r2SCAN+rVV10 predicts that one Sc atom on free-standing monolayer h-BN with a 21.8° tilt boundary of pentagons and heptagons, with N-N bonds (at its deepest site) has an atom height above the monolayer mid-plane of 1.91 Å, a Bader charge of Sc of 1.32 e, a Hirshfeld moment on Sc of 0.82 μ_B, a net spin magnetization of 1 μ_B and a shortest scandium–nitrogen distance of 1.96 Å.
r2SCAN+rVV10 predicts that polar orthorhombic (Pca21) Hf0.5Zr0.5O2 with Er on 6.25% of the cation sites and compensating vacancies on 1.56% of the O sites ((111) film at +2% biaxial strain, one quasi-random Hf15Zr15Er2O63 cell, uniform polarization reversal with oxygen crossing the cation planes, through Pbcm) (remark: not checked against measurements) has a polarization switching barrier of 160.7 meV per formula unit, an energy of the switched state relative to the initial state, with the dopant sites unchanged of -2.8 meV per formula unit, a spontaneous polarization P_s (half the switched charge along c) of 69.8 μC cm⁻² and an out-of-plane P_s of 39.7 μC cm⁻².
rev-vdW-DF2 gives an ordered monolayer of the aminosilane C10H12F5NSi (O-H* + R-SiMe2(NMe2) → O-SiMe2R* + HNMe2, R = pentafluorophenyl) on 4H-SiC(0001), with one OH on each top Si atom (2.44 molecules per nm², 1 per cell) (remark: this kind of calculation missed its lab check; on the hexagonally stacked one of this polytype's two terraces; such tilts were far too large) an inclination of the molecular tails to the surface normal of 48 degrees.
r2SCAN predicts that Zn diffusion along the Σ11 [1-10] symmetric tilt boundary with a (113) boundary plane in fcc Ir (remark: this method missed its lab check) has a total activation energy for diffusion along [1-10] of 2.70 eV, a total activation energy for diffusion along [33-2] of 3.75 eV, an activation energy in the easiest direction minus the bulk value of -1.41 eV and an activation energy of the triple product sδD_gb minus that of bulk diffusion (easiest direction) of -1.65 eV.
ωB97M-V/C-PCM//B3LYP-D4 gives the Si-Si bond scission of the silicon model cluster SiH₃-SiH₃ by F⁻ in water (extra explicit waters: 2, etchant: 1 M, mechanism: associative) (remark: this method missed its lab check) a Gibbs energy ΔG of the post-reactive complex relative to the reactants at infinite separation (25 °C) of -55.1 kJ/mol.
HSE06 predicts that a Ga vacancy near the interface of Si3N4 on the polar faces of Al0.25Ga0.75N (5.8 Å into the Al0.25Ga0.75N from interface 1, the metal face, (0001), of Al0.25Ga0.75N against Si3N4, at a site bonded to 4 N) (remark: one site in one model; this method missed its lab check) has a vertical charge transition level above the Al₀.₂₅Ga₀.₇₅N VBM (charge -1 → -2) of 2.60 eV, a lattice relaxation energy following the vertical -1 → -2 transition of 0.64 eV, a vertical charge transition level above the Al₀.₂₅Ga₀.₇₅N VBM (charge -2 → -1) of 1.41 eV, a lattice relaxation energy following the vertical -2 → -1 transition of 0.54 eV and a configuration-coordinate difference ΔQ between the -1 and -2 charge states of 1.8 amu^½ Å.
harmonic transition-state theory on rev-vdW-DF2 predicts that Al(CH₃)₃* → Al(CH₃)₂* + CH₃* on Cl-precovered, Al-terminated RuAl(100) (5.6 Cl/nm²) (simulation cell of 1.07 nm² in the surface plane) (remark: this method missed its lab check on clean surfaces' barriers; the search may have missed a lower arrangement of the layer) has a lg(k_fwd/s⁻¹) at 200 °C of 8.5, a lg(k_fwd/s⁻¹) at 300 °C of 9.5, a lg(k_fwd/s⁻¹) at 400 °C of 10.2, a log10 of the reverse reaction rate per site in s⁻¹ at unit coverages and 300 °C of 6.8 and a log10 of the reactive sticking coefficient at 300 °C, neglecting site blocking by the layer of 0.0.
HSE06 predicts that the point defect Be(In) in InAl₃P₄ (P-43m, cubic) (ordered alloy) (remark: not checked against measurements) has a maximum stable charge state, q_max of 0.00 e and a lowest stable charge state of -1 e.